Simulation summary

## interstitial H in amorphous In-Ga-Zn oxide (In:Ga:Zn = 2:1:2), mean over samples
DD-PBE0 + transition-state theory with r2SCAN prefactors results
remark: a learned potential made the glass; the activation energy is too high, to judge by measurements
log10 of the defect diffusion coefficient in cm²/s at 100 °C, with the Fermi level at the CBM and trapping at charge -1: -18.2

## interstitial H in amorphous In-Ga-Zn-O with an In:Ga:Zn atomic ratio of 3:2:1, structure 5, 174 atoms per cell
HSE06 + transition-state theory with r2SCAN prefactors results
remark: a learned potential made the glass; the activation energy is too high, to judge by measurements
base-10 logarithm of the defect diffusivity in cm²/s at 100 °C in the +1 charge state: -14.1